Calculated properties

formula & space group & case & method & mean atomic volume [A^3/atom] \\
\hline
ordered RbMg0.5Cd0.5F3 & Fm-3m, No. 225 & (001)-plane biaxial strain: +1% & SevenNet-l3i5+D3(BJ) (machine-learned potential) & 16 \\
MnCr2GeS6 & R3, No. 146 & ordered R3 structure with 100% unlike-atom pairs & r²SCAN & 18 \\